DFT results

crystal	symmetry	case	theory	result
Y$_{2}$CsF$_{7}$	Cmmm	neutral F vacancy (V$_{F}$) (site 3 of 3), 40-atom supercell, referenced to the pure elements	r2SCAN	formation enthalpy 6.79 eV
V$_{2}$Zr$_{5}$C$_{2}$N$_{5}$	P1	neutral N vacancy (Vac$_{N}$) (site 2 of 5), 28-atom supercell, referenced to the pure elements	SevenNet-l3i5 (machine-learned potential)	formation enthalpy 2.71 eV
CaTiF6	C2/m	(010) surface, 11.6 Å film	PBEsol	E$_{surf}$ 0.49 J m⁻²
Ca5YAg3	Amm2	-	PET-OMat-S (machine-learned potential)	ΔE$_{f}$ -0.21 eV atom⁻¹
Au$_{14}$MnGe	Amm2	neutral Au vacancy (V$_{Au}$) (site 7 of 7), 32-atom supercell, referenced to the pure elements	PBEsol	formation enthalpy 0.59 eV
W$_{2}$Nb$_{2}$S$_{3}$Se$_{5}$	Pm	-	rVV10	electronic density of states near the Fermi level (within about 0.4 eV) 0.456 states/eV per atom
(010)-oriented CoY$_{3}$Te surface	P2$_{1}$/m	d$_{slab}$ = 5.8 Å	vdW-DF-cx	vacuum work function 2.16 eV
(100)-oriented AlCu$_{2}$Ni surface	I4/mmm	d$_{slab}$ = 3.5 Å	PBEsol	vacuum work function 4.51 eV